DFT results

* AsCuS2 (P3m1): WC bulk modulus B_0 91 GPa
* CoZnSiO4 (Imma), +2% biaxial strain in the (100) plane: rigid-ion Morse (force field) volume per atom 10 Å^3/atom
* CuPbAlAs2 (Pmmm): DFT (LDA) volume per atom 25 Å^3/atom
* ScCuS2 (P3m1), -0.8% uniaxial strain along [0001]: DFT (PBEsol) (remark: without LO-TO splitting) top zone-centre optical mode 373 cm^-1